First-principles data

compound; case; method; remark; shortest Mg-Mg bond length in the cluster [Å]; shortest distance to a surface Si atom [Å]; Hirshfeld-partitioned net spin moment on the supported cluster [μB]; cluster/support interaction energy with the isolated cluster kept at its adsorbed geometry (positive for attraction) [eV]
Mg_3 on clean Si(100)-p(2×2) with buckled dimers; lowest heaped or upright form; r²SCAN+rVV10; the heaped form may be barely stable, or a saddle; 3.08; 2.62; 0.5; 4.44